DFT results

An O atom (bonded to 3 In and 1 Ga; 2.96 Å from the defect) at an O vacancy (charge 0; the missing O was bonded to 3 In; nearest metals In at 1.8 Å, In at 1.9 Å, In at 2.3 Å, Ga at 3.2 Å and Zn at 3.6 Å) in InGaZnO4 in a low-density amorphous state at 4.75 g/cm³ was studied in DFT (r2SCAN) (remark: not checked against measurements; a learned potential made the glass; with the core hole its sign may differ), where its initial-state O 1s binding-energy shift (relative to its element's mean in the defect-free film) equals -0.12 eV and its initial-state O 1s binding-energy shift (relative to the same atom without the defect) equals 0.13 eV.

An O atom (bonded to 1 In and 2 Ga; to 1 In, 2 Ga and 1 Zn without the defect; 2.67 Å from the defect) at an O vacancy (charge +2; the missing O was bonded to 3 In and 1 Zn; nearest metals In at 2.3 Å, In at 2.3 Å, Zn at 2.6 Å, In at 2.6 Å and In at 3.7 Å) in amorphous In-Ga-Zn oxide (In:Ga:Zn = 5:1:3) was studied in DFT (r2SCAN) (remark: not checked against measurements; a learned potential made the glass; without the cell's charged background, about 0.2 eV higher per unit of positive charge; with the core hole its sign may differ), where its initial-state O 1s binding-energy shift (relative to its element's mean in the defect-free film) equals 0.72 eV and its initial-state O 1s binding-energy shift (relative to the same atom without the defect) equals -0.04 eV.

Within DFT (r2SCAN), an O atom (bonded to 3 In and 1 Zn; 2.63 Å from the defect) at interstitial H (charge -1; as a hydroxyl; nearest metals Zn at 2.3 Å, In at 2.6 Å, In at 2.7 Å, In at 3.0 Å and In at 3.0 Å) in a-InGaZnO (In:Ga:Zn = 2:1:1) (remark: not checked against measurements; a learned potential made the glass; it may ionize in a larger cell; metals trap two of the electrons, and in HSE06 such forms are almost never as stable as charge +1; without the cell's charged background, about 0.2 eV higher per unit of positive charge; with the core hole its sign may differ) is found to have an initial-state O 1s binding-energy shift (relative to its element's mean in the defect-free film) of 0.03 eV and an initial-state O 1s binding-energy shift (relative to the same atom without the defect) of -0.18 eV.

Within DFT (r2SCAN), an O atom (bonded to 1 In and 2 Ga; to 1 In, 2 Ga and 1 Zn without the defect; 2.24 Å from the defect) at an O vacancy holding one H (charge -1; as H on metal; the missing O was bonded to 2 In, 1 Ga and 1 Zn; nearest metals In at 2.0 Å, Zn at 2.0 Å, Ga at 2.5 Å, In at 2.6 Å and Zn at 3.1 Å) in a-InGaZnO (In:Ga:Zn = 1:3:6) (remark: not checked against measurements; a learned potential made the glass; the structure isn't a minimum in HSE06; metals trap two of the electrons, and in HSE06 such forms are almost never as stable as charge +1; includes a lasting rearrangement of the glass; without the cell's charged background, about 0.2 eV higher per unit of positive charge; with the core hole its sign may differ) is found to have an initial-state O 1s binding-energy shift (relative to its element's mean in the defect-free film) of 0.11 eV and an initial-state O 1s binding-energy shift (relative to the same atom without the defect) of 0.22 eV.